## HCOOH(a) → HCO(a) + OH(a) on oxygen-precovered molybdenum (110) at 10.7 O nm⁻², in-plane cell area 1.12 nm²
rev-vdW-DF2 results
remark: this method missed its lab check on clean surfaces' barriers; the layer has a lower arrangement that the search missed; the barrier may be far too high, as the path may not begin at the reactant's lowest pose; counts from the reactant's rearranged layer; the top may be too high, as its layer is in a higher form than the reactant's
reverse barrier referenced to the products adsorbed separately: 2.33 eV
TS energy shift, covered minus clean surface, gas-referenced: 1.14 eV